OFR2 run on MgZrGa6 in P4/mmm, no. 123, neutral Mg-on-Ga antisite (site 1 of 2), relative to the pure elements, supercell of 32 atoms (remark: doubtful: it includes the strain energy of another functional's geometry) finished: formation energy = -0.03 eV
DFT (r2SCAN) run on NaAlSe2 in C2/m, neutral Se vacancy (3-fold site), 32-atom cell, from the pure elements finished: formation energy = 3.63 eV
DFT (LDA) run on Co2AgAl3 in P4/mmm, neutral Al vacancy (8-fold site), 24-atom cell, from the pure elements (remark: doubtful: it includes the strain energy of another functional's geometry) finished: formation energy = 3.48 eV
DFT (LDA) run on ordered Sn0.1875Si0.8125 in R3m, no. 160, neutral Sn vacancy (site 2 of 3), 48-atom simulation cell, Si-rich chemical potentials (remark: doubtful: it includes the strain energy of another functional's geometry) finished: formation energy = 3.65 eV
hybrid DFT (HSE06) run on Cs2UO2Cl4 in C2/m, no. 12, neutral O vacancy, relative to the pure elements, supercell of 36 atoms (remark: doubtful: it includes the strain energy of another functional's geometry) finished: formation energy = 3.97 eV
r2SCAN+SOC run on Fr2KCdF6 in I4/m, no. 87, neutral F vacancy (site 2 of 2), relative to the pure elements, supercell of 30 atoms (remark: doubtful: it includes the strain energy of another functional's geometry) finished: formation energy = 0.70 eV
DFT (r2SCAN) run on TaRuCoGa in F-43m, neutral Ru-on-Co antisite, 32-atom cell, from the pure elements finished: formation energy = -0.75 eV
hybrid DFT (HSE06) run on LaRu2Sb2 in P4/nmm, no. 129, neutral La vacancy, relative to the pure elements, supercell of 30 atoms (remark: doubtful: it includes the strain energy of another functional's geometry) finished: formation energy = 4.94 eV
DFT (r2SCAN) run on CaMg2MnSe4 in Fmmm, no. 69, neutral Mg vacancy, relative to the pure elements, supercell of 32 atoms finished: formation energy = 3.56 eV
r2SCAN+SOC run on GeSi12C3 in P1, no. 1, neutral Si vacancy (site 9 of 12), relative to the pure elements, supercell of 32 atoms (remark: doubtful: it includes the strain energy of another functional's geometry) finished: formation energy = 0.97 eV
rVV10 run on TiSn2PtSe8 in P1, no. 1, neutral Se vacancy (site 7 of 8), relative to the pure elements, supercell of 24 atoms finished: formation energy = 1.60 eV
hybrid DFT (HSE06) run on Ba8Pd3Cu in R-3m, no. 166, neutral native Pd interstitial, relative to the pure elements, supercell of 24 atoms (remark: doubtful: it includes the strain energy of another functional's geometry) finished: formation energy = -1.27 eV
r2SCAN+D4 run on MgCdZn4O6 in P3, neutral Zn vacancy (site 2 of 2), 36-atom cell, from the pure elements finished: formation energy = 6.77 eV
r2SCAN+rVV10 run on NiAl4 in I4/mmm, no. 139, neutral Ni vacancy, 45-atom simulation cell, Al-rich chemical potentials finished: formation energy = 0.17 eV
PET-OMAD-S (machine-learned potential) run on Y3Ru3Ga8 in C2/m, no. 12, neutral Y vacancy (12-fold site), relative to the pure elements, supercell of 28 atoms finished: formation energy = 4.04 eV
MACE-MPA-0 (machine-learned potential) run on FeRh4AuGa2 in P4/mmm, no. 123, neutral Fe-on-Au antisite, relative to the pure elements, supercell of 32 atoms finished: formation energy = -0.57 eV